First-principles data

We ran PET-OMAD-S (machine-learned potential) on tetragonal ordered BaZr₀.₅Ti₀.₅O₃ (#99) (+3% biaxial strain in the (110) plane, other dimensions held) and found that its E_strained − E_unstrained is 24.64 meV per atom and its ⟨σ_∥⟩ (tension positive) is 8.554 GPa.
When rhombohedral ordered Rb₀.₅Li₀.₅Ta₀.₅Nb₀.₅O₃ (#160) is calculated with DFT-PBEsol, the enthalpy of formation is -2.63 eV atom⁻¹.
When monoclinic TaSbO₅ (#6) is calculated with PET-MAD-S 1.6 (machine-learned potential) (remark: without LO-TO splitting), the highest optical phonon frequency at Γ is 884 cm^-1.
When w-BN (P63mc) is calculated with DFT-PBE, the low-frequency dielectric constant is 6.9. Measurements on BN (phase not stated) find a static permittivity of 7.1.
We ran DFT-PBEsol on trigonal Cd₂PI (#156) (+2% uniaxial strain along [11-20]) and found that its softest optical mode frequency at q = 0 (negative if unstable) is 30.84 cm^-1.
When tetragonal ZnGeO₂ (#99) (on the lattice of SnGeO2) is calculated with DFT (LDA), the theoretical E_gap is 1.19 eV.
When tetragonal MoZrSiGe (#123) is calculated with BLYP, the near-Fermi-level density of states (DOS, window half-width ≈ 0.2 eV) is 0.685 states/eV per atom.
When an atomically thin sheet of Re₂WS₃Se₃ (-2% biaxial strain in its plane) is calculated with DFT-PBEsol (remark: doubtful), the CBM depth below vacuum is 4.26 eV.
We ran DFT-PBEsol on monoclinic PtPdRb₄C₄ (#12) (+4.5% shear strain between [010] and [100]) and found that its average distance from each atom to its closest neighbor is 2.149 angstrom, its shortest Rb–neighbor distance in the first coordination shell is 3.113 angstrom and its d_max from Rb to its first coordination shell is 3.974 angstrom.
We ran PBE+D3(BJ) on hexagonal MoTa₂NbS₈ (#187) and found that its V/N is 18.5 Å^3/atom.
We ran DFT-PBE on monoclinic ordered Mg₀.₅Zn₀.₅SiO₃ (#15) (+1.5% shear strain between [100] and [010]) and found that its average electron effective mass is 0.47 m_e.
We ran DFT (LDA) on monoclinic W₃Ta₂C₂N₃ (#6) and found that its mean distance d_avg of the 6 nearest atoms from the Ta site is 2.196 angstrom.